Nb substituting for Zr in an isolated β-ZrNCl monolayer by HSE06 (remark: a carrier spreads over the cell; such sites, shapes and spins missed their lab check) => total spin moment, charge state 0 1 μ_B, distance from Nb to the nearest N atom, charge state q = 0 2.00 Å, Bader (QTAIM) charge of the Nb atom, q = 0 2.46 e
interstitial H near the interface of Al2O3 on As-terminated In0.5Ga0.5As(001), 1.6 Å into the In0.5Ga0.5As from interface 2, the lower As-terminated (001) face of In0.5Ga0.5As against Al2O3, bonded to 1 As at charge +1, bonded to 1 As at charge -1 by HSE06 (remark: one site in one model; its depth differs with its charge) => spin-only total magnetic moment of the supercell, charge state -1 0.00 μ_B, shortest bond length of the H atom, to As, charge state -1 1.522 Å, IAO partial charge on H (charge state -1) 0.00 e
interstitial hydrogen near the interface between amorphous Al₂O₃ and the underlying amorphous InGaZnO₄, d = 5.2 Å from interface 2 into a-Al₂O₃, bonding: 1 O (q = +1), 3 Al (q = -1) by HSE06 (remark: one site in one model; its depth differs with its charge) => spin-only total magnetic moment of the supercell, charge state -1 0.00 μ_B, shortest bond length of the H atom, to Al, charge state -1 1.696 Å, IAO partial charge on H (charge state -1) -0.31 e
near-interface oxygen vacancy in a-HfO₂/a-SiO₂, a-SiO₂ side, 3.1 Å from interface 1, site with 2 Si nearest neighbors by HSE06 (remark: one site in one model) => spin-only total magnetic moment of the supercell, charge state +1 1 μ_B, d_min(Si–Si) across the vacancy, q = +1 4.35 Å, Hirshfeld spin on the main spin-bearing atom, Si, q = +1 0.67 μ_B
an O vacancy with added 2 H near the interface of amorphous SiO2 on amorphous InGaZnO4 (model 2), 1.2 Å into the amorphous InGaZnO4 from interface 1 by HSE06 (remark: one site in one model; the passivant doesn't stay bonded at the defect) => spin-only total magnetic moment of the supercell, charge state +3 1 μ_B, Hirshfeld spin on the main spin-bearing atom, Zn, q = +3 0.31 μ_B
Mn_Mo defect in a free-standing 2H-MoTe₂ monolayer by HSE06 (remark: may be a broken-symmetry spin state; such sites, shapes and spins missed their lab check) => total spin moment, charge state +1 0.0 μ_B, total spin moment, charge state 0 1 μ_B, total spin moment, charge state -1 2 μ_B, total spin moment, charge state -2 3 μ_B
interfacial Si vacancy (V_Si) at SiO₂/Si(001), model 3, d = 0.6 Å into Si from interface 2, site coordinated by 2 O and 2 Si atoms by HSE06 (remark: one site in one model) => spin-only total magnetic moment of the supercell, charge state +2 0.00 μ_B, shortest O-Si distance across the vacancy in charge state +2 1.64 Å
defect complex V_O + 2 H near the heterointerface of an amorphous Al₂O₃ film on amorphous InGa₃Zn₂O₈, z = 1.1 Å into amorphous InGa₃Zn₂O₈, with z = 0 at interface 1 by HSE06 (remark: one site in one model) => spin-only total magnetic moment of the supercell, charge state +1 1 μ_B, Hirshfeld spin on the main spin-bearing atom, Ga, q = +1 0.18 μ_B
an O vacancy with 2 La in place of 2 Hf beside it near the interface of amorphous HfO2 on amorphous InGaZn4O7, 0.2 Å into the amorphous HfO2 from interface 1 by HSE06 (remark: one site in one model) => spin-only total magnetic moment of the supercell, charge state +2 0.00 μ_B
free-standing single layer of 1T-ZrS₂ with one S atom missing by HSE06 (remark: a carrier spreads over the cell; such sites, shapes and spins missed their lab check) => total spin moment, charge state +1 1 μ_B
missing Si atom near the interface of SiO₂ on the polar faces of 4H-SiC, 4H-SiC(0001) Si face against SiO₂, interface 1, 3.2 Å into the 4H-SiC, 4 C nearest neighbours by HSE06 (remark: one site in one model; the defect moves or rebonds away from this site) => spin-only total magnetic moment of the supercell, charge state +2 0.00 μ_B, d_min(C–C) across the vacancy, q = +2 1.51 Å
Pt_Mo defect in a free-standing 2H-MoSe₂ monolayer by HSE06 (remark: the spin is unsure; such sites, shapes and spins missed their lab check) => total spin moment, charge state +2 2 μ_B, total spin moment, charge state +1 3 μ_B
an O vacancy near the interface of amorphous Al2O3 on amorphous SiO2, 2.1 Å into the amorphous Al2O3 from interface 2, at a site bonded to 3 Al by HSE06 (remark: one site in one model) => spin-only total magnetic moment of the supercell, charge state +2 0.00 μ_B, d_min(Al–Al) across the vacancy, q = +2 3.12 Å
La_Mo defect in a free-standing 2H-MoS₂ monolayer by HSE06 (remark: may be a broken-symmetry spin state; such sites, shapes and spins missed their lab check) => total spin moment, charge state -1 0.0 μ_B
N on S's site beside a vacancy of S in the same plane in free-standing monolayer 2H-WS2 by HSE06 (remark: such sites, shapes and spins missed their lab check) => total spin moment, charge state +1 0.0 μ_B, distance from N to the nearest W atom, charge state q = +1 1.98 Å, Bader (QTAIM) charge of the N atom, q = +1 -1.26 e, total spin moment, charge state 0 1 μ_B, distance from N to the nearest W atom, charge state q = 0 1.98 Å, Bader (QTAIM) charge of the N atom, q = 0 -1.26 e
one Al atom on a free-standing octahedral (1T) SnS₂ monolayer missing one S atom from its upper face, adsorption from the upper side, relaxed by r2SCAN+rVV10 => M_tot 1 μ_B
interstitial H near the interface of HfO2/SiO2 on Si(110), 0.1 Å into the amorphous SiO2 from interface 3, the second interface of SiO2 with HfO2, bonded to 1 O at charge +1, bonded to 2 Hf at charge -1 by HSE06 (remark: one site in one model) => spin-only total magnetic moment of the supercell, charge state +1 0.00 μ_B, shortest bond length of the H atom, to O, charge state +1 1 Å, IAO partial charge on H (charge state +1) 0.40 e
Ga-substitutional Sb in freestanding ML GaSe by HSE06 (remark: such sites, shapes and spins missed their lab check) => total spin moment, charge state +2 0.0 μ_B, distance from Sb to the nearest Se atom, charge state q = +2 2.55 Å, Bader (QTAIM) charge of the Sb atom, q = +2 0.82 e, total spin moment, charge state +1 1 μ_B, distance from Sb to the nearest Se atom, charge state q = +1 2.58 Å, Bader (QTAIM) charge of the Sb atom, q = +1 0.65 e
interstitially incorporated H close to where the Al₂O₃ film meets the 4H-SiC(0001) substrate, 2.0 Å into the amorphous Al2O3 from interface 1, the Si face, (0001), of 4H-SiC against Al2O3, bonded to 1 O at charge +1, bonded to 2 Al at charge -1 by HSE06 (remark: one site in one model) => spin-only total magnetic moment of the supercell, charge state +1 0.00 μ_B, shortest bond length of the H atom, to O, charge state +1 0.988 Å, IAO partial charge on H (charge state +1) 0.38 e
near-interface oxygen vacancy in a-ZrO₂/a-Al₂O₃, a-Al₂O₃ side, 0.1 Å from interface 1, local coordination 1 Al + 2 Zr by HSE06 (remark: one site in one model) => spin-only total magnetic moment of the supercell, charge state -2 0.00 μ_B, d_min(Zr–Zr) across the vacancy, q = -2 2.93 Å
interstitial B inside the layer in free-standing monolayer 2H-WSe2 by HSE06 (remark: the same atoms are lower as another defect; such sites, shapes and spins missed their lab check) => total spin moment, charge state +1 0.0 μ_B, distance from B to the nearest W atom, charge state q = +1 1.99 Å, Bader (QTAIM) charge of the B atom, q = +1 -0.14 e, total spin moment, charge state 0 1 μ_B, distance from B to the nearest W atom, charge state q = 0 2.04 Å, Bader (QTAIM) charge of the B atom, q = 0 -0.08 e
O vacancy plus added H and F near the interface between amorphous HfO₂ and the amorphous In₃GaZn₂O₈ beneath it, z = 0.5 Å into amorphous In₃GaZn₂O₈, with z = 0 at interface 1 by HSE06 (remark: one site in one model) => spin-only total magnetic moment of the supercell, charge state 0 0.00 μ_B
an extra Al atom in hydrogenated amorphous silicon carbide (SiC:H) with 42% H, charge +1, mean over cells by r2SCAN (remark: the glass is a bond-switching model) => net spin moment at the start of migration 0 μ_B, d_min(Al–X), X = any atom, migration initial state 1.60 Å, network deformation energy of the glass in the initial configuration of the diffusion hop 4.70 eV
Se-substitutional Au in freestanding ML InSe by HSE06 (remark: such sites, shapes and spins missed their lab check) => total spin moment, charge state -1 0.0 μ_B, distance from Au to the nearest In atom, charge state q = -1 2.57 Å, Bader (QTAIM) charge of the Au atom, q = -1 -0.62 e